Calculated properties

r2SCAN meta-GGA gives Mg substituting for Rh at the Σ5 (310)[001] symmetric tilt grain boundary in RhAl with the CsCl structure (solute on the roomiest Rh site, 0.84 nm² of boundary per solute atom) (remark: not checked against measurements) a solute segregation energy, referenced to a substitutional site in bulk RhAl (negative values favour segregation) of -1.29 eV.

r2SCAN-D4/SMD//B3LYP-D4 gives the aqueous cleavage of the Si-O bond of SiH2(GeH3)-OH (a cluster model of SiGe) by F⁻ (3 further explicit waters, etchant at 1 mol/L, associative path) (remark: this method missed its lab check) a Gibbs free energy of association of the separated reactants into the reactant complex at 25 °C of 15.2 kJ mol⁻¹ and a free energy of the adduct intermediate relative to the isolated reactants at 25 °C of 31.1 kJ mol⁻¹.

HSE06 hybrid DFT gives C on Hf's site near the interface of monoclinic HfO2(001) on amorphous SiO2 (m-HfO2, 0.4 Å from interface 2, 7×O coordination) (remark: one site in one model; a metastable level; includes a wider rearrangement of the stack; this method missed its lab check) an Et − Ev (0/-1), a-SiO2 of 6.09 eV and an EC − Et (0/-1, a-SiO2) of 1.38 eV.

HSE06 on r2SCAN geometries gives an O atom (bonded to 1 Ga and 3 Zn; 3.31 Å from the defect) at an O vacancy (charge +2; the missing O was bonded to 4 Zn; nearest metals Zn at 2.1 Å, Zn at 2.4 Å, Zn at 2.5 Å, Zn at 2.5 Å and Zn at 3.0 Å) in amorphous Ga-Zn oxide (Ga:Zn = 1:5) (remark: such values missed their lab check; a learned potential made the glass; the sign means little, as η is near 1) a ¹⁷O quadrupolar coupling constant C_Q of 2.45 MHz.

DD-r2SCAN predicts that C on O's site next to interstitial Li in α-quartz SiO2 (P3221) (in its lowest form at each charge) (remark: not checked against measurements) has an ε(0/1−) − Ev of 6.23 eV, a pressure coefficient of the (0/-1) transition level relative to the valence band maximum of 13 meV/GPa and a pressure dependence of the (0/-1) level depth below EC, d(EC − ET)/dP of 116 meV/GPa.

binary-encounter-Bethe (BEB) theory on G0W0 levels//ωB97X-D3(BJ) gives gaseous TaI4 (name: tantalum tetraiodide) (remark: not checked against measurements) a maximum total electron-impact ionization cross section of 27.6 Å² and an electron impact energy at maximum σ_ion of 54 eV.

DFT (PBEsol) predicts that diffusion of the pair of substitutional Ta and a vacancy on Si sites along the Σ11 (113)[1-10] symmetric tilt grain boundary in fluorite NiSi2 (remark: not checked against measurements) has a defect formation energy at the boundary minus that of the same defect in bulk NiSi2 of -1.69 eV.

r2SCAN+rVV10 on rev-vdW-DF2 geometries gives an ordered monolayer of the carboxylic acid C13H26O2 (R-COOH → RCOO* + H*, R = dodecyl, H* on a surface anion) on bare (10-10) surface of AlN (remark: not checked against measurements; a small difference, which magnifies errors) a reaction energy per additional molecule as coverage goes from 2.59 to 3.24 nm⁻² (negative if favourable) of -6.0 eV and a reaction energy per additional molecule as coverage goes from 3.24 to 4.32 nm⁻² (negative if favourable) of -3.2 eV.

ωB97M-V/C-PCM//B3LYP-D4 predicts that HCl-mediated Ga–As bond scission in the GaAs model cluster Ga(OH)2(H2O)-AsH2 in water (route starting with metal binding of the new group, in 1 M pre-associated etchant with 3 extra explicit solvent waters) (remark: this method missed its lab check; the change with temperature is unreliable; the metal has fewer neighbors than in many solids, so may react far more easily than its film; the metal may hold too few waters; ωB97M-V's barriers on metals are below measured ones) has a log10 of the Eyring rate constant per bond (s⁻¹) at 80 °C and 1 M preassociated etchant of -1.2.

HSE06 hybrid DFT predicts that monoclinic (P21/c) ZrO2 with Y on 3.12% of the cation sites and Cl on 1.56% of the anion sites (stress-free, one quasi-random Zr31YO63Cl cell) (remark: not checked against measurements) has a pseudocubic short-axis length of 5.168 Å, a middle pseudocubic lattice parameter of 5.241 Å and a max(apc, bpc, cpc) of 5.307 Å.

PBE0-D3(BJ)/SMD//B3LYP-D4 predicts that the cleavage by OH⁻ with N(CH3)4⁺ of the Si–O bond of Si(NH2)3–OSiH3, a silicon oxynitride cluster, in aqueous medium (3 additional explicit water molecules, 1 M preassociated etchant, associative pathway) (remark: this method missed its lab check) has a Gibbs energy of activation at 25 °C taken as the largest increase from the reactants or any preceding minimum of 58.7 kJ mol⁻¹ and a log10 of the Eyring rate constant per bond (s⁻¹) at 25 °C and 1 M preassociated etchant of 2.5.

r2SCAN+rVV10 gives an N atom (bonded to 3 C and Al) of intact adsorbed AlH3(NMe3) on bare Cu(111) (coverage 1.14 per nm²) (remark: at best metastable, as a reacted form is lower) an internuclear distance of the nitrogen-carbon bond of 1.48 Å, an internuclear distance of the nitrogen-aluminum bond of 2.07 Å and a height h above the top non-H atom of the adsorbate-free slab of 3.6 Å.